Simulation summary

- CsNiC2O6 [C2/c]: r2SCAN+U ΔH_f -1.48 eV/atom